DFT results

Q: What does r2SCAN meta-GGA give for Ca₁₁Fe₂N₁₀ (space group Cm, monoclinic)?
A: The shear modulus is 30.5 GPa, the Young's modulus is 77.9 GPa, the Poisson ratio is 0.28, the density is 2.87 g/cm³, the hydrostatic bulk modulus is 57.2 GPa and the universal anisotropy index is 0.85.

Q: What does r2SCAN meta-GGA give for Ni₂RhGa (space group P4/mmm, tetragonal)?
A: The reflectance (450 nm) is 58 %, the reflectance (550 nm) is 60 %, the reflectance (633 nm) is 57 % and the reflectance (650 nm) is 57 %.

Task: estimate the r2SCAN meta-GGA result for SrLa₂B₁₈ (space group P4/mmm, tetragonal).
Answer: formation energy -0.6 eV per atom

Task: estimate the r2SCAN meta-GGA result for K₂UPuN₄ (space group P2/m, monoclinic).
Answer: hole mass (at 7° from a) 3.2 m_e, hole mass (along b) 3.7 m_e and hole mass (at 7° from the normal to the ab plane) 11 m_e

Task: estimate the r2SCAN meta-GGA result for VCoP₂ (space group Pmc2₁, orthorhombic).
Answer: quadrupole coupling size (Co) 30.9 MHz and highest NQR line (Co) 6.62 MHz

Task: estimate the HSE06 hybrid DFT result for Ti₇O₁₃ (space group P-1, triclinic).
Answer: sizes of the largest moments within atomic spheres (Ti) 0.61 μB

Q: What does r2SCAN+rVV10 shifted to the HSE06 gap give for Y₂OTe₂ (space group C2/m, monoclinic)?
A: The computed onset above band gap is 0.23 eV, the onset of direct absorption at 10 per μm is 1.40 eV, the direct absorption at 589 nm is 13 per μm and the efficiency of an ideal solar cell 0.5 μm thick by direct absorption is 21.7 %.

Q: What does r2SCAN+U give for Ca2FeRhO6 (space group P21/c)?
A: The field gradient Vzz (Ca) is -2.55 ×10²¹ V/m², the field gradient's asymmetry (Ca) is 0.07, the quadrupole coupling size (Ca) is 2.52 MHz, the highest NQR line (Ca) is 0.540 MHz, the field gradient Vzz (Fe) is 3.09 ×10²¹ V/m² and the field gradient's asymmetry (Fe) is 0.39.

Task: estimate the r2SCAN+rVV10 result for La₂Sb₅ (space group P2₁/m, monoclinic).
Answer: states at the Fermi level per eV per atom of its element (La 5d) 0.021, states at the Fermi level per eV per atom of its element (La 4f) 0.006, states at the Fermi level per eV per atom of its element (Sb 5s) 0.004 and states at the Fermi level per eV per atom of its element (Sb 5p) 0.026

Q: What does r2SCAN meta-GGA give for Gd₂Sc₂Ge₂O (space group I4/mmm, tetragonal)?
A: The site moments (Gd) is 7.20 μB, the site moments (Sc) is 0.10 μB and the site moments (Ge) is -0.10 μB.

Q: What does r2SCAN meta-GGA give for CeCo₉Si₄ (space group I4/mcm, tetragonal)?
A: The electrons per atom (filled shells, Ce 5d) is 2.6, the band centre from the Fermi level (filled shells, Ce 5d) is -3.11 eV, the electrons per atom (filled shells, Ce 4f) is 1.0, the band centre from the Fermi level (filled shells, Ce 4f) is -1.03 eV, the electrons per atom (filled shells, Co 3d) is 7.9 and the band centre from the Fermi level (filled shells, Co 3d) is -2.54 eV.

Task: estimate the r2SCAN meta-GGA result for Ag₂CdSiSeS₃ (space group Cm, monoclinic).
Answer: elastic constant (C11) 92.5 GPa, elastic constant (C12) 39.5 GPa, elastic constant (C13) 52.2 GPa, elastic constant (C22) 83.5 GPa, elastic constant (C23) 49.4 GPa and elastic constant (C33) 74.9 GPa

Task: estimate the r2SCAN meta-GGA result for Y₂Cu₂Se (space group R-3m, rhombohedral).
Answer: formation energy -1.0 eV per atom

Task: estimate the r2SCAN meta-GGA result for Y₃Al₃Sn₂ (space group Cmcm, orthorhombic).
Answer: plasma frequency 2.84 eV, rms Fermi velocity 3.97 ×10⁵ m/s, resistivity times mean free path 25.7 ×10⁻¹⁶ Ω m², lowest plasma frequency 2.21 eV, highest plasma frequency 3.44 eV and resistivity times mean free path along best axis 17.7 ×10⁻¹⁶ Ω m²

Task: estimate the r2SCAN shifted to the HSE06 gap result for Tl₃Sc(BO₃)₂ (space group P-3m1, trigonal).
Answer: refractive index at long wavelengths 2.26, electronic permittivity 5.12, refractive index at 589 nm 2.40, birefringence at long wavelengths 0.193, birefringence at 589 nm 0.244 and Abbe number 11

Q: What does r2SCAN meta-GGA give for ScNiRu₂B (space group P4/mmm, tetragonal)?
A: The wavelength (dip in reflectance) is 420 nm and the reflectance (dip in reflectance) is 50 %.

Q: What does r2SCAN meta-GGA give for Ba₂PdIn₇ (space group P-4m2, tetragonal)?
A: The permittivity at 633 nm (ε1) is -5.9 and the permittivity at 633 nm (ε2) is 22.

Q: What does r2SCAN meta-GGA give for BaPd2Au3 (space group P6/mmm)?
A: The plasma frequency is 4.88 eV, the rms Fermi velocity is 8.37 ×10⁵ m/s, the resistivity times mean free path is 17.9 ×10⁻¹⁶ Ω m², the lowest plasma frequency is 4.72 eV, the highest plasma frequency is 4.96 eV and the resistivity times mean free path along best axis is 17.2 ×10⁻¹⁶ Ω m².

Task: estimate the r2SCAN+U+rVV10 result for Tutton salt (NH₄)₂Be₂NiF₈·6H₂O.
Answer: nearest neighbours (H–O) 0.98 Å, nearest neighbours (N–H) 1.03 Å, nearest neighbours (Be–F) 1.54 Å and nearest neighbours (Ni–O) 2.02 Å

Q: What does r2SCAN meta-GGA give for Cs₂Ca₂P₆O₁₈·2H₂O (space group P2₁/c, monoclinic)?
A: The elastic constant (C44) is 11.9 GPa, the elastic constant (C55) is 19.9 GPa, the elastic constant (C66) is 13.7 GPa, the elastic constant (C15) is 0.3 GPa, the elastic constant (C25) is 3.1 GPa and the elastic constant (C35) is 5.7 GPa.

Task: estimate the HSE06 hybrid DFT result for CeEuAgTe₃ (space group Cmcm, orthorhombic).
Answer: computed band gap 1.4 eV

Q: What does r2SCAN meta-GGA give for Y3Mg3Zn8 (space group Immm)?
A: The formation energy is -0.3 eV per atom.

Q: What does r2SCAN+U give for Cr₂V₄O₁₃ (space group P2₁/c, monoclinic)?
A: The energy above hull is 0.0 meV/atom and the density is 3.11 g/cm³.

Q: What does r2SCAN+rVV10 give for Ce₂Sm₂C₂I₂Br₃ (space group C2/m, monoclinic)?
A: The field gradient Vzz (C) is -2.52 ×10²¹ V/m², the field gradient's asymmetry (C) is 0.04, the field gradient Vzz (I) is -8.93 ×10²¹ V/m², the field gradient's asymmetry (I) is 0.53, the quadrupole coupling size (I) is 148 MHz and the highest NQR line (I) is 42.4 MHz.